Computed values

According to a collision-limit estimate on CCSD(T)//PBE0-D3(BJ) with Lindemann falloff, the gas-phase reaction WOF2 → WF2 + O (remark: not checked against measurements; spin-orbit coupling is treated only roughly; a ground state's spin is unsure) has a log₁₀ kub (s⁻¹), upper bound at T = 300 °C and p(N₂) = 100 Pa of -52.5.
At the PBEsol on r2SCAN+rVV10 geometries level, anatase-type TiO₂ doped with 1 Ti-site Sr and 2 O-site F per 16 formula units (most stable of the configurations tested, unstressed P4̄m2 structure, axes as in ideal anatase with a ≤ b) (remark: not checked against measurements) shows a site-averaged aa component of the O Born effective charge tensor of -3.09 e, a site-averaged b-axis Born effective charge of oxygen of -3.09 e, a mean cc component of the Born effective charge tensor of O of -2.84 e, a site-averaged aa component of the F Born effective charge tensor of -2.20 e, a site-averaged b-axis Born effective charge of fluorine of -2.20 e and a mean cc component of the Born effective charge tensor of F of -0.87 e.
According to optB88-vdW//r2SCAN+rVV10, the reaction O-[C4H12NSi]* + Ru(EtCp)2 → O-Ru(EtCp)* + [C4H12NSi]EtCp (Ru(EtCp)2 = bis(ethylcyclopentadienyl)ruthenium) at a full inhibitor layer of bis(dimethylamino)dimethylsilane (bound by SiMe2(NMe2)2 + H* → SiC4H12N* + C2H7N; 2.1 per nm²) on amorphous SiO2 with 4.1 OH per nm² (1.45 nm² cell) (remark: not checked against measurements; from a constrained structure, not a true saddle; one patch of a glass that a learned potential made; the slab has a lower form) has a TS energy relative to separated reactants of 3.01 eV and an activation barrier from the adsorbed state of 4.12 eV.
According to RPBE//r2SCAN+rVV10, initially bare Au(100), after adsorbing 8.9 Br per nm² (1.34 nm² cell) (remark: a rebuilt layer, which a real surface needn't reach; r2SCAN+rVV10 missed its lab check on level shifts) has a φ of 5.87 eV and a work function change relative to the unmodified surface of 1.02 eV.
According to B2GP-PLYP-D3(BJ)//ωB97X-D3(BJ), the electron-induced heterolytic cleavage HCS → CS⁺ + H⁻ in the gas phase (remark: not checked against measurements; spin-contaminated) has a 0 K thermochemical threshold energy of 13.09 eV.
According to r2SCAN + a Boltzmann size-effect model, orthorhombic Rh₂Si [Pnma, no. 62] ((010) single crystal, transport along [100], fully diffuse surface scattering (p = 0)) (remark: not checked against measurements; its bulk resistivity comes from a calculation that missed its lab check) has a thin-film resistivity at 295 K and 5 nm thickness of 76.1 μΩ cm, a thin-film resistivity at 295 K and 10 nm thickness of 68.0 μΩ cm and a thin-film resistivity at 295 K and 20 nm thickness of 64.0 μΩ cm.
According to CCSD(T)//ωB97X-D3(BJ), the electron-induced heterolytic cleavage OsH₂ → OsH⁺ + H⁻ in the gas phase (remark: not checked against measurements) has a 0 K thermochemical threshold energy of 10.18 eV.
At the r2SCAN on HSE06 geometries level, C on Al's site next to N on O's site in alpha-Al2O3 [R-3c] (charge -1, spin 1/2, about C1 symmetry, nucleus: O with 1 C at 1.44 Å and 3 Al at 1.95 to 2.12 Å, 1.44 Å from the atom with the most spin) (remark: this charge is never the stable one) shows an e²qQ/h for ¹⁷O of -8.56 MHz and a Voronoi spin population of the atom of 0.051 electrons.
At the r2SCAN+rVV10 level, initially bare m-ZrO₂(1̄11) at an oxygen replacement density of 0.8 nm⁻², with 2 Cl taking the place of each O (surface unit cell of 1.33 nm²) shows a Bader charge state (average net charge) of newly added Cl attached to 2 Zr of -0.71 e and a ⟨d(Cl–Zr)⟩ for added Cl bonded to 2 Zr of 2.707 Å.
At the RPBE//rev-vdW-DF2 level, CO on the mixed cobalt/silicon-terminated CoSi (100) surface (remark: the same calculation in rev-vdW-DF2 missed its lab check) shows an adsorption energy (negative values indicate binding) of -1.72 eV and an E_form (ref. CH₄(g), H₂O(g), H₂(g)) of 1.00 eV.
At the DD-r2SCAN level, a defect pair of a substitutional As impurity and a substitutional C impurity in Si-I (net magnetization 1 μB (q = 0), 0 μB (q = -1)) (remark: the pair isn't bound at some charges; such values missed their lab check) shows a photon energy of vertical emission on electron capture at charge 0, if radiative of 0.11 eV, a vertical optical transition energy for electron ionization at q = -1 of 0.38 eV, a vertical optical emission energy, defect to valence band, charge -1 before capture of 0.76 eV and a vertical photoionization energy for hole emission from charge state 0 of 1.03 eV.
At the HISS level, a dangling bond of N3≡Ga• type near the Al₀.₂₅Ga₀.₇₅N(0001)/Al₂O₃ interface (0.9 Å into the Al0.25Ga0.75N from interface 1, the Ga face, (0001), of Al0.25Ga0.75N against Al2O3, total charge 0, reaction: Ga• + H2O → Ga-OH + H) (remark: one path at one site in one model; the released atom ends up bonded, not free; not checked against measurements) shows a transition-state energy relative to the isolated neutral dangling bond and gas-phase H₂O of 1.59 eV and a final-state energy, EFS, with the bare neutral dangling bond and H₂O in the gas phase as the energy zero of 1.08 eV.
At the r2SCAN+rVV10 level, N adatom on H-terminated Ge(100)-(2×1) (one H per dimer atom) (coverage 0.78 per nm², reacted: NH (with H from the surface, on Ge)) (remark: not checked against measurements; other products may be lower) shows a reactive adsorption energy E_ads vs. gas-phase adsorbate (more negative = stronger binding) of -3.84 eV.
At the PBEsol at r2SCAN's lattice level, C at the O position in beta-Ga₂O₃ (charge -1, at a 3-fold site of O, Cs symmetry, local vibrational mode: the highest of 2) (remark: its lab check passed, but had no case like this) shows an ω_harm of 880 cm^-1.
According to PBEsol on r2SCAN geometries, W diffusion via vacancies in cubic W [Im3̄m, no. 229] (host-atom diffusion) has a diffusion activation energy at the equilibrium vacancy concentration of 5.18 eV.
According to PBE0-D3(BJ)//ωB97X-D3(BJ), the gas-phase ion-pair formation e⁻ + SnCl4(NMe3) → SnCl4⁻ + NMe3⁺ + e⁻ (remark: not checked against measurements) has a 0 K thermochemical threshold energy of 5.84 eV.